Calculated properties

At the DFT-HSE06 level, rhombohedral Ba₂PtO₂ [R-3m, rhombohedral] shows a mean atomic volume of 24.0 Å^3/atom.